Calculations on cubic UCeTl2O6 (Fm-3m) with DFT-r2SCAN yield an occupation n_2p per O atom of 4.6 and an O 2p-band center vs. VBM (occupied states) of -2.22 eV.

Calculations on monoclinic In2O7Te2 (C2/c) with DFT-r2SCAN yield a Bader volume averaged over In sites of 12.3 Å^3, a Bader volume averaged over Te sites of 19.3 Å^3 and a Bader volume averaged over O sites of 15.4 Å^3.

With r²SCAN+rVV10 shifted to the HSE06 gap, we obtain for triclinic C9H12Cl2NO4P (P-1) a refractive index at 589 nm in a direction 39° from the b axis of 1.58, a refractive index at 589 nm in a direction 51° from the b axis of 1.79 and a 589 nm refractive index for polarization 5° off the c-axis of 2.17.

With r²SCAN+U, we obtain for rhombohedral UInTl2I6 (R3) an absolute difference between majority- and minority-spin VBM energies of 0.67 eV and a fully spin-polarised energy range at the bottom of the conduction band of 0.37 eV.